First-principles data

compound & symmetry & method & result \\
\hline
In1 S3 Y4 & No. 139 & PET-MAD-S 1.6 (machine-learned potential) & shear modulus (Hill average) 24.75 GPa; Young's modulus (Hill average) 66.02 GPa; elastic constant C11 160.2 GPa; elastic constant C12 17.20 GPa; elastic constant C13 16.04 GPa; elastic constant C33 177.0 GPa \\
Hg1 Mg3 Te4 & No. 215 & WC & shear modulus (Hill average) 11.27 GPa; Young's modulus (Hill average) 30.81 GPa; elastic constant C11 47.66 GPa; elastic constant C12 34.04 GPa; elastic constant C44 15.79 GPa; Poisson's ratio (Hill average) 0.367 \\
Al1 Bi2 Ga1 O6 & No. 27 & SevenNet-0 (machine-learned potential) & shear modulus (Hill average) 37.81 GPa; Young's modulus (Hill average) 98.07 GPa; highest zone-centre vibration of the computed cell 721.0 cm⁻¹; energy of mixing from BiGaO3 and BiAlO3 in the Pcca structure 4.691 meV/atom; Poisson's ratio (Hill average) 0.297; longitudinal speed of sound in a polycrystal 4.279 km/s \\
Co2 Se3 & No. 167 & SevenNet-0 (machine-learned potential) & shear modulus (Hill average) 28.36 GPa; Young's modulus (Hill average) 77.98 GPa; elastic constant C11 148.5 GPa; elastic constant C12 81.27 GPa; elastic constant C13 89.54 GPa; elastic constant C33 120.7 GPa \\
HfTiGe4 & Amm2 & PET-MAD-S 1.6 (machine-learned potential) & shear modulus (Hill average) 67.74 GPa; Young's modulus (Hill average) 167.5 GPa; Poisson's ratio (Hill average) 0.236; longitudinal speed of sound in a polycrystal 4.806 km/s; transverse speed of sound in a polycrystal 2.825 km/s; elastic Debye temperature 363.6 K \\
Ta3Nb4Mn & P4/mmm & SevenNet-0 (machine-learned potential) & shear modulus (Hill average) 20.57 GPa; Young's modulus (Hill average) 59.63 GPa; elastic constant C11 243.9 GPa; elastic constant C12 190.3 GPa; elastic constant C13 180.2 GPa; elastic constant C33 203.1 GPa \\
Cd3HgZn6S10 & Pm & Stillinger-Weber (force field) & shear modulus (Hill average) 34.04 GPa; Young's modulus (Hill average) 89.81 GPa; highest zone-centre vibration of the computed cell 454.0 cm⁻¹; energy of mixing from Hg2Zn3S5 and Cd2Zn3S5 in the R3m structure 0.090 meV/atom; Poisson's ratio (Hill average) 0.319; longitudinal speed of sound in a polycrystal 5.176 km/s \\
Mg3Pt7 & C2/m & EAM (force field) & shear modulus (Hill average) 38.53 GPa; Young's modulus (Hill average) 107.3 GPa; Poisson's ratio (Hill average) 0.393; longitudinal speed of sound in a polycrystal 3.812 km/s; transverse speed of sound in a polycrystal 1.600 km/s; elastic Debye temperature 214.4 K \\
Bi1 Ga1 O3 & No. 26 & MACE-MPA-0+D3(BJ) (machine-learned potential) & shear modulus (Hill average) 48.55 GPa; Young's modulus (Hill average) 123.9 GPa; Poisson's ratio (Hill average) 0.276; longitudinal speed of sound in a polycrystal 4.363 km/s; transverse speed of sound in a polycrystal 2.426 km/s; elastic Debye temperature 340.8 K \\
Y2Pt2Ga2Sn & P1 & PET-MAD-S 1.6 (machine-learned potential) & shear modulus (Hill average) 45.60 GPa; Young's modulus (Hill average) 119.1 GPa; highest zone-centre vibration of the computed cell 212.4 cm⁻¹; energy of mixing from Y2Pt2Ga3 and Y2Pt2Sn3 in the C2/m structure 6.972 meV/atom; Poisson's ratio (Hill average) 0.306; longitudinal speed of sound in a polycrystal 4.086 km/s \\
N7 Ti4 Zr3 & No. 166 & MACE-MPA-0 (machine-learned potential) & shear modulus (Hill average) 137.0 GPa; Young's modulus (Hill average) 348.9 GPa; elastic constant C11 431.0 GPa; elastic constant C12 157.1 GPa; elastic constant C13 180.4 GPa; elastic constant C33 413.3 GPa \\
Ta2Nb2As7P & P1 & DFT-r2SCAN & shear modulus (Hill average) 103.1 GPa; Young's modulus (Hill average) 249.2 GPa; energy of mixing from TaNbAs4 and TaNbP4 in the Cm structure 7.489 meV/atom; Poisson's ratio (Hill average) 0.209; longitudinal speed of sound in a polycrystal 5.721 km/s; transverse speed of sound in a polycrystal 3.471 km/s \\
Cu1 Nb1 Pt1 Rh1 & No. 119 & PET-MAD-S 1.6 (machine-learned potential) & shear modulus (Hill average) 83.76 GPa; Young's modulus (Hill average) 222.5 GPa; elastic constant C11 271.9 GPa; elastic constant C12 203.7 GPa; elastic constant C13 156.9 GPa; elastic constant C33 369.1 GPa \\
Hf3CoSi3 & C2/m & MACE-MPA-0 (machine-learned potential) & shear modulus (Hill average) 99.63 GPa; Young's modulus (Hill average) 248.0 GPa; Poisson's ratio (Hill average) 0.244 \\
MnFe2MgN & P4/mmm & PET-OMat-S (machine-learned potential) & shear modulus (Hill average) 64.50 GPa; Young's modulus (Hill average) 140.0 GPa; elastic constant C11 162.0 GPa; elastic constant C12 20.24 GPa; elastic constant C13 3.31 GPa; elastic constant C33 133.3 GPa \\
Ru5Ni5IrCo & Imm2 & PET-OMat-S (machine-learned potential) & shear modulus (Hill average) 107.6 GPa; Young's modulus (Hill average) 281.1 GPa; highest zone-centre vibration of the computed cell 246.5 cm⁻¹; energy of mixing from Ru5Ir6Co and Ru5Ni6Co in the Immm structure 2.639 meV/atom; Poisson's ratio (Hill average) 0.306; longitudinal speed of sound in a polycrystal 5.746 km/s \\
Co3 Ti4 W1 & No. 123 & EAM (force field) & shear modulus (Hill average) 50.30 GPa; Young's modulus (Hill average) 135.4 GPa; elastic constant C11 176.3 GPa; elastic constant C12 130.8 GPa; elastic constant C13 133.7 GPa; elastic constant C33 168.6 GPa \\
Ge1 Mg2 O8 Sn2 & No. 5 & rigid-ion Morse (force field) & shear modulus (Hill average) 36.04 GPa; Young's modulus (Hill average) 98.99 GPa; highest zone-centre vibration of the computed cell 813.5 cm⁻¹; energy of mixing from Mg2Ge3O8 and Mg2Sn3O8 in the C2/m structure 19.16 meV/atom; Poisson's ratio (Hill average) 0.373; longitudinal speed of sound in a polycrystal 5.829 km/s \\
Ca2MnN3 & P-1 & PET-OMat-S (machine-learned potential) & shear modulus (Hill average) 49.18 GPa; Young's modulus (Hill average) 126.5 GPa; Poisson's ratio (Hill average) 0.286; longitudinal speed of sound in a polycrystal 6.733 km/s; transverse speed of sound in a polycrystal 3.684 km/s; elastic Debye temperature 513.3 K \\
YScTi2O7 & C2 & SevenNet-0 (machine-learned potential) & shear modulus (Hill average) 37.90 GPa; Young's modulus (Hill average) 103.0 GPa; Poisson's ratio (Hill average) 0.359 \\
Cd4 O1 Se3 & No. 31 & SevenNet-l3i5+D3(BJ) (machine-learned potential) & shear modulus (Hill average) 11.41 GPa; Young's modulus (Hill average) 32.16 GPa; highest zone-centre vibration of the computed cell 370.4 cm⁻¹; Poisson's ratio (Hill average) 0.409; longitudinal speed of sound in a polycrystal 3.574 km/s; transverse speed of sound in a polycrystal 1.400 km/s \\
Hf5ZrCu10 & I4mm & MACE-MPA-0 (machine-learned potential) & shear modulus (Hill average) 40.26 GPa; Young's modulus (Hill average) 108.7 GPa; highest zone-centre vibration of the computed cell 171.5 cm⁻¹; energy of mixing from Zr3Cu5 and Hf3Cu5 in the P4/mmm structure -1.111 meV/atom; Poisson's ratio (Hill average) 0.350; longitudinal speed of sound in a polycrystal 4.036 km/s \\
Rh1 S3 Sb1 & No. 11 & PET-MAD-S 1.6+D3(BJ) (machine-learned potential) & shear modulus (Hill average) 25.21 GPa; Young's modulus (Hill average) 64.12 GPa; Poisson's ratio (Hill average) 0.272 \\
Ni1 Pd1 Zn10 & No. 44 & SevenNet-l3i5 (machine-learned potential) & shear modulus (Hill average) 17.77 GPa; Young's modulus (Hill average) 50.33 GPa; highest zone-centre vibration of the computed cell 203.5 cm⁻¹; energy of mixing from PdZn5 and NiZn5 in the P-62m structure 2.841 meV/atom; Poisson's ratio (Hill average) 0.416; longitudinal speed of sound in a polycrystal 3.937 km/s \\